Calculated properties

## Ga₂Al₂PN₃ (Fmm2)
DFT-PBE results
mean separation ⟨d⟩ between nitrogen and its 4 closest neighbors: 1.986 Å